Crystal; Space group; Theory; Remark; Highest zone-center phonon frequency [cm⁻¹]
Cd2 Mg5 S7; R3m; PET-OMat-S (machine-learned potential); without LO-TO splitting; 383